First-principles data

With LDA, we obtain for a perovskite cell of 4 SrTiO3 units with 1 of its titanium atoms replaced by zirconium ((111) film at -2% biaxial strain, space group P1, pseudocubic axes a ≤ b ≤ c, single domain at 0 K and fixed strain) (remark: the same calculation in r2SCAN+rVV10 missed its lab check; for one orientation of the dopants; the cell is polar, so this may be a frozen ferroelectric's response; omits the quantum motion that keeps real SrTiO3 non-polar) a mean zero-frequency dielectric permittivity ε(0) of 163, a static k value in the film thickness direction of 199, a static dielectric tensor component εaa of 243, a zero-frequency dielectric constant for E ∥ b of 172 and a static permittivity εc of 75.5.

With r2SCAN+rVV10, we obtain for one Re atom on free-standing monolayer 1H-MoS2 with a vacancy of one Mo and three of its S neighbours (cut from the upper face) (where it lands from above, in a periodic sheet of 77 atoms) a HOMO energy relative to the vacuum level on the atom's side of -5.71 eV and an E_LUMO − E_vac (atom side) of -5.30 eV.

Calculations on a vacant Ti site (VTi) in rutile TiO2 (space group P4_2/mnm) (charge 0, spin 1, about C1 symmetry, nucleus: Ti with 6 O at 1.80 to 2.06 Å, 4.04 Å from the atom with the most spin) with HSE06 (remark: the state is in doubt) yield a smallest-magnitude principal value of the ⁴⁷Ti hyperfine tensor of -0.23 MHz, a ⁴⁷Ti principal hyperfine coupling constant (intermediate in magnitude) of -0.24 MHz, a ⁴⁷Ti principal hyperfine coupling constant (largest in magnitude) of -0.55 MHz and a core contribution to A_iso(⁴⁷Ti) of 0.01 MHz.

Calculations on CH3C(C)N(ads) → CH3CC(ads) + N(ads) on the Mo(321) surface with rev-vdW-DF2 yield a dTS(C-N), breaking bond of 1.78 angstrom, a magnitude of the imaginary frequency at the transition state in the rigid-slab approximation of 460 cm^-1, a net adsorbate charge at the transition state from Bader analysis of -2.17 e and a zero-point vibrational energy correction to the forward reaction barrier of -0.07 eV.

Calculations on Heusler Ni2TiGa (space group Fm-3m) (r2SCAN structure) with LAK (remark: the lattice has imaginary phonons at 295 K in one or more functionals) yield an areal ballistic conductance for transport normal to the (001) plane of 0.670 ×10¹⁵ S/m², an areal ballistic conductance for transport normal to the (110) plane of 0.744 ×10¹⁵ S/m² and an areal ballistic conductance for transport normal to the (111) plane of 0.788 ×10¹⁵ S/m².

Calculations on the (110)-oriented all-bcc Mo/W/Mo sandwich with a spacer of 7 W monolayers (from bottom to top, strain no more than 0.4%, close-packed rows aligned) with PBEsol + Landauer transport (remark: the same calculation in r2SCAN missed its lab check on sharp joins of pure metals; an idealized interface) yield a specific resistance of 0.401 fΩ m², an electron reflection coefficient R (mean) of 32.4 % and an area-normalised Landauer conductance, G/A of 0.8067 ×10¹⁵ S/m².

With r2SCAN+rVV10//rev-vdW-DF2, we obtain for the MoSi2(10-11) surface reaction SiH3* → SiH2* + H* (hexagonal crystal structure, Si-terminated slab) (remark: the same calculation in rev-vdW-DF2 missed its lab check) an Ea from the adsorbed reactant of 0.00 eV.

With B2GP-PLYP-D3(BJ)//ωB97X-D3(BJ), we obtain for the gas-phase dissociative electron attachment e⁻ + AcOH → CH2C(O)OH⁻ + H (parent molecule: acetic acid) (remark: not checked against measurements) a thermodynamic threshold (T = 0 K) of 2.40 eV.

With PBE0-D3(BJ)//ωB97X-D3(BJ), we obtain for the gas-phase dissociative ionization e⁻ + Zr(vinyl)(OMe)3 → Zr(vinyl)(OMe)2 + OCH3⁺ (rearranged) + 2 e⁻ (remark: not checked against measurements) a thermodynamic threshold (T = 0 K) of 12.09 eV.

Calculations on Cu at the coincidence interface of Mo(110) with bcc Ta(110) (one solute atom per 0.63 nm², matched at 9:8 surface cells, rotated by 19.5°, Ta strained by 1.1% and 1.1%) with r²SCAN (remark: this method missed its lab check; an idealized interface, with no sites tried inside the Ta; an atom of the conductor has entered the other material) yield a ΔW_sep per solute atom (Rice-Wang), solute on the Mo fracture surface, negative for embrittlement of -1.00 eV and an areal change in interface separation energy caused by the solute, solute left on the Mo surface of -0.25 J/m^2.

With PBE0-D3(BJ)//ωB97X-D3(BJ), we obtain for gaseous NbF3⁻ (doublet, anion of: niobium trifluoride) (remark: a ground state's spin is unsure) an Eel(quartet) − Eel(doublet) of -0.12 eV.

Calculations on the gas-phase dissociative ionization e⁻ + LaMe2 → LaMe + CH3⁺ + 2 e⁻ with PBE0-D3(BJ)//ωB97X-D3(BJ) (remark: not checked against measurements) yield a thermodynamic threshold (T = 0 K) of 12.54 eV.